Simulation summary

NiSi2 (Fm-3m), Ga on Ni's site, rich limits set by the pure elements or spontaneous vacancies, ignoring other compounds
functional: r2SCAN
remark: not checked against measurements
heat of solution of bulk gallium at the Ni-rich limit: 3.02 eV
heat of solution of bulk gallium at the Si-rich limit: 2.69 eV

NbAl3 (I4/mmm), Si on Al's site, the lowest of the inequivalent sites, rich limits set by the pure elements or spontaneous vacancies, ignoring other compounds
functional: r2SCAN
remark: not checked against measurements
heat of solution of bulk silicon at the Nb-rich limit: -0.38 eV
heat of solution of bulk silicon at the Al-rich limit: 0.26 eV

In atom dissolved interstitially in amorphous CaMgSi2O6, defect charge +1, EF at mid-gap, mean over cells (lowest-energy site in each)
functional: DD-PBE0 on r2SCAN geometries
remark: not checked against measurements; a learned potential made the glass
solution energy (atomic In reference): -1.62 eV

Ti2N (titanium nitride) (P42/mnm, #136), Sc substituting for Ti, rich limits from the elemental reference phases or the onset of spontaneous vacancy formation, neglecting secondary compound phases
functional: optB86b-vdW on r2SCAN geometries
remark: not checked against measurements
heat of solution of bulk scandium at the Ti-rich limit: 0.43 eV
heat of solution of bulk scandium at the N-rich limit: -1.75 eV

MoSi2 (I4/mmm), interstitial Ga
functional: optB86b-vdW on r2SCAN geometries
remark: not checked against measurements; may not be converged with the cell's size; it pushes an atom of Si off its site
Ga defect formation energy (reference: elemental bulk Ga): 5.26 eV

TiSi2 (Cmcm), Ga on Si's site, the lowest of the inequivalent sites
functional: PBEsol on r2SCAN geometries
remark: not checked against measurements
defect formation energy of dissolved Ga, chemical potentials fixed by bulk Ga and bulk Si: 0.14 eV

amorphous In2O3, one He atom, at one cell's lowest site, centred 2.28 Å from the nearest atom of the undisturbed glass, closest contact He to In 2.36 Å
functional: rev-vdW-DF2 on r2SCAN+rVV10 geometries
remark: not checked against measurements; a learned potential made the glass
E(host + dissolved gas) − E(host) − E(free gas): 0.54 eV

an extra Ge atom in amorphous AlN, charge 0, mean over cells' lowest sites
functional: PBEsol on r2SCAN geometries
remark: not checked against measurements; a learned potential made the glass
formation energy in the Ge-rich limit (bulk Ge reference): 1.76 eV
solution energy (atomic Ge reference): -2.39 eV